DFT results

Within PBEsol, chalcopyrite silver aluminium sulfide is found to have an energy of formation of -0.76 eV per atom.
CsRbSrSe2O8 (space group R3m) was studied in AM05 (remark: doubtful: it includes the strain energy of another functional's geometry), where its energy of mixing from Rb2SrSe2O8 and Cs2SrSe2O8 in the R-3m structure equals 2.545 meV/atom.
Within HISS, a (110)-oriented film of Ti3RhPt2 (~8 Å thick ({110} of the parent tetragonal lattice), outermost Pt replaced by Au) is found to have a density of states within about 0.2 eV of the Fermi level of 0.699 states/eV per atom.
Within r2SCAN, Mn_Ti (14-fold site) in Ti3SiC (space group Cmcm) (on 1 of 18 sublattice sites) (remark: doubtful: it includes the strain energy of another functional's geometry) is found to have a substitution energy of 1.31 eV.
A neutral O interstitial in Sr2AgGeSi2 (space group Fmmm) (24-atom cell) was studied in r2SCAN (remark: doubtful: the average over energy may be far from the value at the Fermi level itself, and can even change the other way), where its density of states within about 0.4 eV of the Fermi level equals 0.214 states/eV per atom.
AlInGe2O7 (space group Imma) was studied in HSE06, where its volume equals 9.8 Å³ per atom.
In_W (site 2 of 2) in gamma-tungsten(VI) oxide (on 1 of 8 sublattice sites) was studied in BEEF-vdW, where its largest spin moment on one atom equals 0.484 μB.
Within r2SCAN+rVV10, neutral Zr_i in Ba3ZrTi2O9 (space group Amm2) (30-atom cell, μ_i = μ_i(pure element)) is found to have a defect formation energy of 6.32 eV.
the (1 1 0) Au5Ag4Al surface (space group P4/mmm) (slab thickness = 4.2 Å) was studied in r2SCAN, where its density of states within about 0.2 eV of the Fermi level equals 0.321 states/eV per atom.
BaLaCuS3 (space group P21/m) was studied in AM05, where its computed band gap equals 0.84 eV.
Within PBEsol, neutral H_i in Cs3SO4F (space group P-43m) (calculated in a cell of 36 atoms) is found to have a net spin moment of the cell of 1 μB.
Within r2SCAN, Ge_B in SrB2PtO6 (space group R-3) (dopant: Ge, 25%) is found to have a net spin moment of the cell of 1 μB and a largest spin moment on one atom of 0.167 μB.